First-principles data

crystal	symmetry	case	functional	remark	result
α-quartz SiO2	P3221, trigonal	complex of substitutional sulfur on the oxygen site and substitutional carbon on the silicon site (S_O–C_Si), charge +1, spin 1/2, about C1 symmetry, nucleus: O with 2 Si at 1.61 Å, 3.29 Å from the atom with the most spin	hybrid DFT (HSE06)	-	net p spin on the atom (in its PAW sphere) 0.007 electrons
monoclinic HfO2	P21/c	Mg on Hf's site next to a vacancy of O, on the O site with 4 Hf neighbours at a mean 2.20 Å, net spin 1 μB at charge -1 and 0 μB at charge -2, in a metastable form at charge -1	HISS	such barriers missed their lab check, and real ones can be far lower	classical capture barrier from the configuration-coordinate curves (electron capture at charge -1) 0.07 eV; Marcus capture barrier (electron capture at charge -1) 0.06 eV
cyclo[CH(SiI)CHCHCHCH]* → cyclo[CH(Si)CHCHCHCH]* + I* step on tetragonal MoSi2(110) (Mo/Si termination)	-	-	harmonic transition-state theory on RPBE//rev-vdW-DF2	no saddle, as the path falls straight to the products	log10 of the forward rate constant in s⁻¹ (200 °C) 13.0; log10 of the forward rate constant in s⁻¹ (300 °C) 13.1; log10 of the forward rate constant in s⁻¹ (400 °C) 13.1; log10 of the backward rate constant in s⁻¹ (300 °C, per site at unit coverages) 10.1
wurtzite AlN	P63mc	S on N's site next to Zr on Al's site, charge +1, spin 1/2, about Cs symmetry, nucleus: Al with 4 N at 1.86 to 1.96 Å, 2.84 Å from the atom with the most spin	r2SCAN on HSE06 geometries	-	quadrupole coupling eQVzz/h of ²⁷Al -5.29 MHz; net spin on the atom (in its Voronoi cell) 0.017 electrons
α-Al2O3	R-3c, rhombohedral	substitutional silver on the aluminum site (Ag_Al), charge +1, spin 1/2, about C1 symmetry, nucleus: Al with 6 O at 1.82 to 1.99 Å, 2.85 Å from the atom with the most spin	PBEsol on HSE06 geometries	the isotropic part lacks core polarization	isotropic ²⁷Al hyperfine coupling a -6.54 MHz; axial ²⁷Al hyperfine coupling b (A∥ = a + 2b) 0.41 MHz
H2 on Rh(100)	-	-	rev-vdW-DF2	some starts fell apart, so it may be short-lived	H-H bond length within the adsorbate 0.76 Å
reaction Co(tmeda)Cl2* → CoCl2* + tmeda* on Si-terminated CoSi2(111) precovered with 2.7 N(CH3)2 per nm²	-	1.49 nm² cell, tmeda: tetramethylethylenediamine	optB88-vdW//rev-vdW-DF2	the same calculation in rev-vdW-DF2 missed its lab check on clean surfaces' barriers; DFT didn't follow the whole path; further bonds break past the saddle	energy of the transition state relative to the gas-phase reactant -1.20 eV
a single Y adatom on bare anatase TiO2(101)	-	-	rev-vdW-DF2	the same calculation in r2SCAN+rVV10 missed its lab check on metal adatoms; the adatom is metastable, as it's lower once it enters or rearranges the surface	adsorption energy from the free atom (negative if bound) -6.201 eV